DFT-r2SCAN predicts that CaCrGe$_{3}$ in P6$_{3}$/mmc, No. 194 has a plasma frequency of 0.91 eV, a rms Fermi velocity of 2.81 ×10⁵ m/s, a resistivity times mean free path of 202 ×10⁻¹⁶ Ω m², a lowest plasma frequency of 0.57 eV, a highest plasma frequency of 1.03 eV and a resistivity times mean free path along best axis of 161 ×10⁻¹⁶ Ω m².
DFT-r2SCAN predicts that MgFe3B2 in P6422 has a plasma frequency of 1.83 eV, a rms Fermi velocity of 1.87 ×10⁵ m/s, a resistivity times mean free path of 31.1 ×10⁻¹⁶ Ω m², a lowest plasma frequency of 1.82 eV, a highest plasma frequency of 1.85 eV and a resistivity times mean free path along best axis of 29.9 ×10⁻¹⁶ Ω m².